First-principles data

Be2PN3 (No. 36); GGA-PBEsol; effective mass of electrons: 0.56 m_0
KNaLi2Be4P4 (C2/m); r2SCAN+rVV10; effective mass of electrons: 0.45 m_0